Simulation summary

crystal; space group; system; functional; remark; isotropic ¹⁴N hyperfine coupling a [MHz]; axial ¹⁴N hyperfine coupling b (A∥ = a + 2b) [MHz]
wurtzite AlN; P63mc; N_i-Y_Al complex, charge +1, spin 1, about C1 symmetry, nucleus: N with 4 Al at 1.84 to 1.91 Å, 2.89 Å from the atom with the most spin; r2SCAN on HSE06 geometries; in a test radical the isotropic part was over 25% off the all-electron value; 3.07; 0.96